Calculated properties

According to DFT-PBEsol, Pt₃Ti₅ (space group P4/mmm, no. 123) has a N(E) within ~0.2 eV of E_F of 1.024 states/eV per atom. At the SCAN level, RbMgCrCl6 (space group P312) shows a maximum local spin moment of 2.725 μ_B. At the DFT-PBEsol level, Ca2Ni6Cu3Ag (space group Imm2) (-1.5% uniaxial strain along [001]) shows a calculated band gap E_g of 0.00 eV. At the r2SCAN+rVV10 level, zinc cyanamide (space group R3̄m, no. 166) (+2% uniaxial strain along [1-100]) shows a ⟨ε_⊥⟩ of -0.476 %.